Simulation summary

Within rev-vdW-DF2, MgAl2GeO6 (P-3m1) (on the lattice of MgAl2SnO6) is found to have a reflectance at 589 nm of 8.608 %, a refractive index at 589 nm of 1.825, an extinction coefficient at 589 nm of 0.086, a refractive index at 193 nm of 2.123 and an extinction coefficient at 193 nm of 0.315.